According to HSE06, tetragonal Ba2HfMoO6 (P4/mmm) has a magnetic moment of 0.00 μB per atom.